rutile-type CaBr2 (P4_2/mnm, no. 136), -2% strain applied along the [110] axis
functional: GGA-PBEsol
remark: without LO-TO splitting
maximum zone-center phonon frequency (no LO-TO splitting): 212 cm^-1

Ag2CdPb (Fm-3m, no. 225)
functional: PET-OMat-S (machine-learned potential)
remark: without LO-TO splitting
maximum zone-center phonon frequency (no LO-TO splitting): 89 cm^-1